{"compound": "Ti2MoAu", "space_group": "P4/mmm", "method": "PET-OMAD-S (machine-learned potential)", "C44 [GPa]": 47.16, "Hill-averaged Poisson ratio": 0.356, "longitudinal sound speed in the polycrystalline material [km s⁻¹]": 4.700, "transverse elastic wave velocity in the polycrystal [km s⁻¹]": 2.224, "Debye temperature (elastic) [K]": 296.8}